| crystal | symmetry | method | result |
|---|---|---|---|
| Mg2InBi2 | P4/mbm | r²SCAN+rVV10 | imaginary part of the interband dielectric function at 0.5 eV 51; imaginary part of the interband dielectric function at 0.75 eV 27; imaginary part of the interband dielectric function at 1 eV 31; imaginary part of the interband dielectric function at 1.25 eV 32; imaginary part of the interband dielectric function at 1.5 eV 35; imaginary part of the interband dielectric function at 2 eV 39 |
| Sc₂Pd₅Au₅ | C2/m | r²SCAN | imaginary part of the interband dielectric function at 0.5 eV 62; imaginary part of the interband dielectric function at 0.75 eV 35; imaginary part of the interband dielectric function at 1 eV 28; imaginary part of the interband dielectric function at 1.25 eV 24; imaginary part of the interband dielectric function at 1.5 eV 24; imaginary part of the interband dielectric function at 2 eV 23 |
| Zr5BiP2 | I4/mcm | r²SCAN | imaginary part of the interband dielectric function at 3 eV 11; imaginary part of the interband dielectric function at 5 eV 11 |
| Y₃RuIr₂ | P3̄m1 | r²SCAN | imaginary part of the interband dielectric function at 0.5 eV 42; imaginary part of the interband dielectric function at 0.75 eV 56; imaginary part of the interband dielectric function at 1 eV 40; imaginary part of the interband dielectric function at 1.25 eV 23; imaginary part of the interband dielectric function at 1.5 eV 15; imaginary part of the interband dielectric function at 2 eV 8.5 |
| BaAg₃Ga₂ | P6/mmm | r²SCAN | imaginary part of the interband dielectric function at 3 eV 5.0; imaginary part of the interband dielectric function at 5 eV 4.6 |
| CaAgSn₂ | Cmcm | r²SCAN | imaginary part of the interband dielectric function at 0.5 eV 43; imaginary part of the interband dielectric function at 0.75 eV 33; imaginary part of the interband dielectric function at 1 eV 32; imaginary part of the interband dielectric function at 1.25 eV 23; imaginary part of the interband dielectric function at 1.5 eV 18; imaginary part of the interband dielectric function at 2 eV 18 |
| Cu₂ZrSi | Cmcm | r²SCAN | imaginary part of the interband dielectric function at 3 eV 15; imaginary part of the interband dielectric function at 5 eV 11 |
| Ta₆Cu₈Be₁₅ | Fm3̄m | r²SCAN | imaginary part of the interband dielectric function at 0.5 eV 91; imaginary part of the interband dielectric function at 0.75 eV 42; imaginary part of the interband dielectric function at 1 eV 62; imaginary part of the interband dielectric function at 1.25 eV 42; imaginary part of the interband dielectric function at 1.5 eV 38; imaginary part of the interband dielectric function at 2 eV 22 |
| palladium silicide (Pd₂Si) | P4/nmm | r²SCAN | imaginary part of the interband dielectric function at 3 eV 12; imaginary part of the interband dielectric function at 5 eV 7.2 |
| La₂RhIrAs₂O₂ | P4̄m2 | r²SCAN | imaginary part of the interband dielectric function at 0.5 eV 7.1; imaginary part of the interband dielectric function at 0.75 eV 5.8; imaginary part of the interband dielectric function at 1 eV 6.3; imaginary part of the interband dielectric function at 1.25 eV 6.0; imaginary part of the interband dielectric function at 1.5 eV 5.6; imaginary part of the interband dielectric function at 2 eV 5.1 |
| Pt₃Sn₂Bi | Cmcm | r²SCAN | imaginary part of the interband dielectric function at 0.5 eV 146; imaginary part of the interband dielectric function at 0.75 eV 64; imaginary part of the interband dielectric function at 1 eV 40; imaginary part of the interband dielectric function at 1.25 eV 34; imaginary part of the interband dielectric function at 1.5 eV 26; imaginary part of the interband dielectric function at 2 eV 18 |
| TiMn2C | P4/nmm | r²SCAN | imaginary part of the interband dielectric function at 3 eV 15; imaginary part of the interband dielectric function at 5 eV 10 |
| Pd7BiSb2 | I4/mmm | r²SCAN | imaginary part of the interband dielectric function at 3 eV 9.8; imaginary part of the interband dielectric function at 5 eV 6.0 |
| SnTeI₆ | C2/m | r²SCAN+rVV10 | imaginary part of the interband dielectric function at 0.5 eV 35; imaginary part of the interband dielectric function at 0.75 eV 16; imaginary part of the interband dielectric function at 1 eV 4.0; imaginary part of the interband dielectric function at 1.25 eV 3.7; imaginary part of the interband dielectric function at 1.5 eV 4.7; imaginary part of the interband dielectric function at 2 eV 5.4 |
| Pd2Te3Se | C2/m | r²SCAN+rVV10 | imaginary part of the interband dielectric function at 3 eV 8.4; imaginary part of the interband dielectric function at 5 eV 3.8 |
| IrAlSi | Amm2 | r²SCAN | imaginary part of the interband dielectric function at 3 eV 11; imaginary part of the interband dielectric function at 5 eV 12 |
| Sr₂Cu₂Au | C2/m | r²SCAN | imaginary part of the interband dielectric function at 0.5 eV 57; imaginary part of the interband dielectric function at 0.75 eV 42; imaginary part of the interband dielectric function at 1 eV 27; imaginary part of the interband dielectric function at 1.25 eV 20; imaginary part of the interband dielectric function at 1.5 eV 15; imaginary part of the interband dielectric function at 2 eV 11 |
| YAg2Zn | Cmcm | r²SCAN | imaginary part of the interband dielectric function at 3 eV 4.0; imaginary part of the interband dielectric function at 5 eV 6.3 |
| YPt₂Al | Pnma | r²SCAN | imaginary part of the interband dielectric function at 0.5 eV 56; imaginary part of the interband dielectric function at 0.75 eV 36; imaginary part of the interband dielectric function at 1 eV 29; imaginary part of the interband dielectric function at 1.25 eV 21; imaginary part of the interband dielectric function at 1.5 eV 18; imaginary part of the interband dielectric function at 2 eV 25 |
| Ca₂Cu₂Zn | Immm | r²SCAN | imaginary part of the interband dielectric function at 0.5 eV 90; imaginary part of the interband dielectric function at 0.75 eV 57; imaginary part of the interband dielectric function at 1 eV 25; imaginary part of the interband dielectric function at 1.25 eV 17; imaginary part of the interband dielectric function at 1.5 eV 15; imaginary part of the interband dielectric function at 2 eV 7.6 |
| ScHf₄Zr₄ | I4/mmm | r²SCAN | imaginary part of the interband dielectric function at 3 eV 12; imaginary part of the interband dielectric function at 5 eV 7.7 |
| Zr₃Ti₂TaN₆ | C2/m | r²SCAN | imaginary part of the interband dielectric function at 3 eV 1.8; imaginary part of the interband dielectric function at 5 eV 4.4 |
| orthorhombic HoPdAl | - | r²SCAN | imaginary part of the interband dielectric function at 0.5 eV 46; imaginary part of the interband dielectric function at 0.75 eV 36; imaginary part of the interband dielectric function at 1 eV 37; imaginary part of the interband dielectric function at 1.25 eV 36; imaginary part of the interband dielectric function at 1.5 eV 30; imaginary part of the interband dielectric function at 2 eV 18 |
| Pd₂Pt₅Sb | Pbam | r²SCAN | imaginary part of the interband dielectric function at 0.5 eV 127; imaginary part of the interband dielectric function at 0.75 eV 88; imaginary part of the interband dielectric function at 1 eV 56; imaginary part of the interband dielectric function at 1.25 eV 40; imaginary part of the interband dielectric function at 1.5 eV 34; imaginary part of the interband dielectric function at 2 eV 23 |
| GdAg₆O₈Cl | Fm3̄m | r²SCAN | imaginary part of the interband dielectric function at 0.5 eV 5.2; imaginary part of the interband dielectric function at 0.75 eV 6.4; imaginary part of the interband dielectric function at 1 eV 4.3; imaginary part of the interband dielectric function at 1.25 eV 2.6; imaginary part of the interband dielectric function at 1.5 eV 4.0; imaginary part of the interband dielectric function at 2 eV 2.5 |
| SrPtZn₂Sn | Imm2 | r²SCAN | imaginary part of the interband dielectric function at 3 eV 6.6; imaginary part of the interband dielectric function at 5 eV 4.9 |
| Ba₃Ag₉Au₂ | Immm | r²SCAN | imaginary part of the interband dielectric function at 0.5 eV 51; imaginary part of the interband dielectric function at 0.75 eV 48; imaginary part of the interband dielectric function at 1 eV 31; imaginary part of the interband dielectric function at 1.25 eV 22; imaginary part of the interband dielectric function at 1.5 eV 19; imaginary part of the interband dielectric function at 2 eV 12 |
| Y₂Pt₂Ag | P4/mbm | r²SCAN | imaginary part of the interband dielectric function at 3 eV 12; imaginary part of the interband dielectric function at 5 eV 6.6 |
| V₅WSi₂ | P4̄m2 | r²SCAN | imaginary part of the interband dielectric function at 3 eV 23; imaginary part of the interband dielectric function at 5 eV 8.7 |
| Pt₂RhSi | C2/m | r²SCAN | imaginary part of the interband dielectric function at 0.5 eV 44; imaginary part of the interband dielectric function at 0.75 eV 44; imaginary part of the interband dielectric function at 1 eV 41; imaginary part of the interband dielectric function at 1.25 eV 38; imaginary part of the interband dielectric function at 1.5 eV 35; imaginary part of the interband dielectric function at 2 eV 28 |
| La2Pd15Au2 | R-3m | r²SCAN | imaginary part of the interband dielectric function at 3 eV 14; imaginary part of the interband dielectric function at 5 eV 5.9 |
| BaGaSn2 | P21/m | r²SCAN | imaginary part of the interband dielectric function at 3 eV 18; imaginary part of the interband dielectric function at 5 eV 5.4 |